Computed values

Compound & Symmetry & Case & Method & Remark & Result \\
\hline
reaction Ru(cyclo[CCHCHCHCHCH])(chd)* → Ru(chd)* + cyclo[CCHCHCHCHCH]* on Al/Ru-terminated RuAl(110) & - & chd: 1,3-cyclohexadiene & r2SCAN+rVV10//rev-vdW-DF2 & the same calculation in rev-vdW-DF2 missed its lab check; an adsorbate's ring lies on the surface, and has nearly left its metal; the slab's lower magnetic state isn't used & forward barrier E$_{a}$,fwd, referenced to the adsorbed reactant 1.37 eV \\
clean β-Si$_{3}$N$_{4}$(10-10) surface & - & Al atom (in AlCl; bonded to Cl, and to 3 N of the surface) of reacted AlCl3 (split into AlCl (on N) and 2 × Cl (on Si)), coverage 0.76 × 10¹⁴ cm⁻² & HSE06 ΔSCF on r2SCAN+rVV10 geometries & its lab check passed, but had no case like this; its calibration, in a metal, may not carry over; other products may be lower & Al 2p3/2 binding energy (referenced to the vacuum level of the adsorbate-free surface, calibrated to one measured line) 80.23 eV \\
LaAlO$_{3}$ with an amorphous structure & - & reaction Al-O + H2O → Al-OH + H-O of one molecule with one Al-O bond, arithmetic mean across 3 typical bonds & r2SCAN+rVV10 & barely checked against measurements; a learned potential made the glass; probably about 0.2 eV too low, to judge by coupled cluster on molecules; the search is unsure in glasses with a metal; many such bonds gave no path; at some sites the attacked bond doesn't fully break & E$_{TS}$ (vs. free gas + empty glass) 1.07 eV \\
diamond(111), with one H on each top C atom, after adsorbing 1.1 HF per nm² & - & lateral cell area of 0.88 nm² & HSE06//r2SCAN+rVV10 & a rebuilt layer, which a real surface needn't reach; r2SCAN+rVV10 missed its lab check on level shifts; this coverage is unstable against its neighbours, or a lower structure was missed & highest occupied state of the slab's upper half relative to the vacuum level -4.71 eV; lowest unoccupied eigenvalue of the upper half of the slab, aligned to the vacuum level -0.65 eV \\
O at a subsurface interstitial site of Si-terminated ZrSi$_{2}$(021) & - & axes c < a < b, the most weakly bound atom of an adsorbed layer of 9.8 O atoms/nm² (6 per cell), with the others left on the surface, most stable site up to 2.58 Å deep & r2SCAN+rVV10 on rescaled rev-vdW-DF2 geometries & the same calculation in rev-vdW-DF2 missed its lab check on pure metals; metastable, as a structure with a displaced host atom lies lower & relative energy vs. surface O 0.57 eV \\
glassy Ga$_{2}$O$_{3}$ & - & O atom (bonded to 3 Ga; 3.50 Å from the defect) at interstitial H (charge -1; as a hydroxyl; nearest metals Ga at 2.5 Å, Ga at 2.6 Å, Ga at 3.1 Å, Ga at 3.1 Å and Ga at 3.2 Å) & r2SCAN & not checked against measurements; a learned potential made the glass; metals trap two of the electrons; includes a lasting rearrangement of the glass; without the cell's charged background, about 0.2 eV higher per unit of positive charge; with the core hole its sign may differ & initial-state contribution to the O 1s binding energy shift from the average over O atoms in the defect-free film -0.81 eV; change in the atom's initial-state O 1s binding energy on introducing the defect -0.41 eV \\
perovskite CaTiO3 with 1 Sc for Ti and 1 interstitial H in 8 formula units & - & lowest arrangement found, stress-free, space group P1 & DD-PBE0 on r2SCAN+rVV10 geometries & not checked against measurements & theoretical band gap 3.99 eV \\
P42/nmc tetragonal ZrO$_{2}$, Mg on 6.25% of cation sites, compensating O vacancies on 3.12% of O sites & - & epitaxially strained to the (001) plane of the polar phase at 0% biaxial strain, in its own lowest-energy orientation, single Zr$_{30}$Mg$_{2}$O$_{62}$ SQS & r2SCAN+rVV10 & this method missed its lab check; the polar phase is strongly distorted & energy relative to the polar o-phase (Pca2_1) film -7.7 meV per formula unit \\
Si$_{0.5}$Ge$_{0.5}$(001)/SiO$_{2}$ heterostructure with the Si$_{0.5}$Ge$_{0.5}$ epitaxially strained to Si & - & O atom (bonded to 2 Si at 1.61 to 1.65 Å with an angle of 125°; 2.4 Å from the defect's centre; 3.6 Å into the amorphous SiO2 from the interface) at interstitial H (charge -1; 2.0 Å into the amorphous SiO2 from the interface) in a stack & r2SCAN ΔSCF on HSE06 geometries & atoms' shifts narrowly missed their lab check; one small model of the interface; the alloy is an ordered stand-in & O 1s core-level shift relative to the same atom in the defect-free structure -0.61 eV \\
C replacing Si at the CoSi$_{2}$(111)/Ta(110) coincidence interface (Si-terminated CoSi$_{2}$, bcc Ta) & - & A = 1.22 nm² per solute, coincidence lattice of 5:8 surface meshes, azimuthal rotation 24.7°, Ta strained by 0.5% and -1.5% & RPBE & the same calculation in r2SCAN missed its lab check; an idealized interface, with no sites tried inside the Ta; the conductor would break within itself first & Rice-Wang embrittlement energy per solute atom, signed negative for embrittlers and positive for cohesion enhancers, solute ending up on the CoSi$_{2}$ fracture surface 0.90 eV \\
Al(CH$_{3}$)$_{3}$ on Al-terminated Al$_{3}$Ta(110) with 8.6 preadsorbed CH$_{3}$ per nm² & - & simulation cell of 1.4 nm² in the surface plane & rev-vdW-DF2 & this method missed its lab check on clean surfaces; an adsorbed state may be short-lived; it may split as it lands; the layer has a lower arrangement that the search missed & adsorption energy (negative values indicate binding) -0.50 eV \\
bare Pd(111) & - & surface Pd atom (bonded to H and 9 Pd, and to B of the adsorbate; 0.1 Å above the adsorbate-free surface's top heavy atom; one of 2 alike) beside reacted B2H6 (split into B2H5 (on Pd) and H (on Pd)), coverage 0.95 per nm² & r2SCAN ΔSCF on r2SCAN+rVV10 geometries & its lab check passed, but had no case like this; other products may be lower & Pd 3d5/2 BE (vs. E$_{F}$, one-point calibration to experiment) 335.66 eV; Pd 3d5/2 core-level shift with respect to the substrate line 0.58 eV; initial-state contribution to the substrate-referenced palladium 3d5/2 binding-energy shift 0.44 eV; final-state component of the Pd 3d5/2 CLS (referenced to the substrate line) 0.14 eV \\
monoclinic (P21/c) Hf0.5Zr0.5O2 with La on 12.5% of the cation sites and F on 6.25% of the anion sites & - & stress-free, one quasi-random Hf14Zr14La4O60F4 cell & r2SCAN & - & ⟨ε^S⟩, static relative permittivity 20.2; smallest eigenvalue of the static ε$_{r}$ tensor at zero strain change 17.9; intermediate principal component of the static permittivity tensor (clamped) 20.0; largest principal static relative permittivity ε^S 22.8 \\
InSb (space group F-43m) doped with 9.0×10²⁰ cm⁻³ Si occupying 6.25% of the In sublattice & - & ordered doping with neutral centers, lattice parameters constrained to undoped r2SCAN+rVV10 values, excluding spin-orbit coupling & HSE06 on r2SCAN geometries & not checked against measurements & Fermi energy measured from the bottom of the conduction band for rigid filling of the undoped host bands with as many electrons 1.124 eV; rigid-band density of states at the Fermi level of the undoped host at the same electron concentration 3.9e+21 per eV per cm³ \\
amorphous Ga-Zn oxide (Ga:Zn = 2:1) & - & Ga atom (bonded to 4 O; 2.44 Å from the defect) at interstitial H (charge -1; as a hydroxyl; nearest metals Ga at 2.4 Å, Ga at 2.4 Å, Ga at 2.6 Å, Ga at 2.9 Å and Ga at 3.0 Å) & r2SCAN & not checked against measurements; a learned potential made the glass; metals trap two of the electrons; includes a lasting rearrangement of the glass; without the cell's charged background, about 0.2 eV higher per unit of positive charge; with the core hole its sign may differ & initial-state contribution to the Ga 1s binding energy shift from the average over Ga atoms in the defect-free film 0.14 eV; change in the atom's initial-state Ga 1s binding energy on introducing the defect 0.11 eV \\
amorphous In-Zn mixed oxide with a molar In-to-Zn ratio of 1:5 & - & Zn atom (neighbours O at 1.93, 2.02 and 2.02 Å; H at 1.67 Å; nearest metal Zn at 2.70 Å; 1.67 Å from the defect) at an O vacancy holding one H (charge 0; as H on metal; the missing O was bonded to 2 In and 1 Zn; nearest metals Zn at 2.0 Å, In at 2.1 Å, In at 2.6 Å, Zn at 2.8 Å and Zn at 3.0 Å) & HSE06 on r2SCAN geometries & a learned potential made the glass; it may ionize in a larger cell; this form is never the stable one in HSE06 & s contribution to the local spin moment in the PAW sphere 0.022 electrons; p spin population ρ$_{p}$ inside the atom's PAW sphere 0.023 electrons; d component of the site-projected spin magnetisation (PAW sphere) 0.005 electrons \\
hydroxylated α-cristobalite SiO$_{2}$(101) (single silanols, 4.9 OH/nm²) & - & band of the torsion of OH bonded to Si (2 modes per cell) at the reacting site before the step Zr-O-H* + HfCl4 → Zr-O-HfCl3* + HCl (earlier: ZrCl4 binds at O-H and loses Cl as HCl, then H2O replaces the grafted group's Cl with OH, releasing HCl (three times)), lateral cell size 1.6 nm² & PBEsol & such values missed their lab check in r2SCAN+rVV10 & intensity-weighted centroid of the harmonic frequencies 862 cm⁻¹ \\
the intermediate in the aqueous cleavage of the Al-O bond of AlCl2(H2O)-OAl(OH)2(H2O) (a cluster model of Al2O3) by H3PO4 & - & 3 further explicit waters, etchant at 1 mol/L, a path on which the metal first binds the new group; at this point: with the bond whole and a new group other than water on the metal & B3LYP-D4/C-PCM & - & Al–O distance to the leaving group 1.907 Å \\
AlN & - & Cr on the Al site, charge +1, spin 1, about C3v symmetry, nucleus: Cr with 4 N at 1.86 to 1.89 Å, part of the defect and with the most spin & DD-PBE0 on HSE06 geometries & transition-metal guests' couplings missed their lab check; the orbital term is left out, and may be large & ⁵³Cr isotropic HFCC a$_{iso}$ 19.7 MHz; ⁵³Cr dipolar hyperfine coupling A$_{dip}$ (A∥ = A$_{iso}$ + 2A_dip) -2.54 MHz \\
HfZrO4 & P-1 & Sr on Hf's site, an ordered alloy & r2SCAN with HSE06 band edges & a further charge may be stable & highest stable charge q 0.00 e; lowest stable defect charge state -2 e \\
distorted form of the adsorbate-free c-TaN(100) surface & - & surface N atom (bonded to 5 Ta, and to Ti of the adsorbate; 0.6 Å below the adsorbate-free surface's top heavy atom) beside intact adsorbed TiCl4, coverage 0.65 × 10¹⁴ cm⁻² & RPBE ΔSCF on r2SCAN+rVV10 geometries & its lab check passed, but had no case like this; the thin slab distorts; the surface is metastable, as it has a lower form; the slab is probably too thin, so it may be 0.4 eV off & N 1s BE (vs. E$_{F}$, one-point calibration to experiment) 398.14 eV; N 1s core-level shift with respect to the substrate line -0.31 eV \\
Ir & Fm-3m & (430) surface, unreconstructed, vicinal to (110) & r2SCAN+rVV10 on rescaled PBEsol geometries & not checked against measurements & surface energy σ 3.62 J/m2 \\
hexagonal Co & P6$_{3}$/mmc & platinum solute on a cobalt site at an edge ⟨a⟩ dislocation on the basal plane, b = 1/3⟨11-20⟩, line direction ⟨1-100⟩, slip plane (0001), one defect per 8.7 Å of dislocation line & RPBE & - & d$_{NN}$(Pt) in the bulk 2.56 Å; Löwdin charge of Pt in the bulk 0.01 e; Hirshfeld magnetic moment of Pt in the bulk 0.34 μB \\
GaP & - & Hg on the Ga site, charge 0, spin 1/2, about Cs symmetry, nucleus: P with 3 Ga at 2.33 to 2.34 Å and 1 Hg at 2.54 Å, with the most spin & HSE06 & probably depends on the cell's size; sensitive to the k-mesh; the isotropic part lacks core polarization & ³¹P Fermi contact hyperfine constant 69.4 MHz; anisotropic part of the ³¹P hyperfine tensor, (A∥ − a$_{iso}$)/2 79.9 MHz \\